According to HSE06 hybrid DFT, Mg on Si's site in beta-Si3N4 in P63/m (net spin 2 μB at charge 0 and 1 μB at charge -1) (remark: from an extrapolated curve; such values missed their lab check) has a ΔE_rel at q = 0, initial geometry q = -1 of 0.55 eV and a Huang–Rhys factor in charge state 0, starting from the geometry of charge state -1 of 8.0.